First-principles data

When the 10 O atoms (those within 4 Å of the defect) at an O vacancy (charge 0; the missing O was bonded to 1 In, 2 Ga and 1 Zn; nearest metals Ga at 1.5 Å, Zn at 1.7 Å, Ga at 2.4 Å, In at 2.5 Å and In at 3.5 Å) in InGaZnO$_4$ (amorphous, quench rate = 270 K/ps) is calculated with r2SCAN meta-GGA (remark: not checked against measurements; a learned potential made the glass), the average initial-state O 1s core-level binding energy shift relative to the same atoms in the defect-free structure is -0.02 eV.